Calculated properties

Within transition-state theory on HSE06-D3(BJ)//r2SCAN+rVV10, TiBr4 adsorbed on methyl-functionalized amorphous SiO₂ (model of SiOCH) with 2.8 Si-CH₃/nm² and 1.4 OH/nm² (1.45 nm² periodic slab model) (remark: not checked against measurements; one patch of a glass that a learned potential made; the slab may have a lower form) is found to have an Arrhenius parameter E_a of molecular desorption at 250 °C of 0.65 eV, a log10 of the rate constant for non-dissociative desorption in s⁻¹ at 150 °C of 9.7, a log10 of the rate constant for non-dissociative desorption in s⁻¹ at 250 °C of 11.2, a log10 of the rate constant for non-dissociative desorption in s⁻¹ at 350 °C of 12.2 and a log10 of the rate constant for non-dissociative desorption in s⁻¹ at 450 °C of 12.9.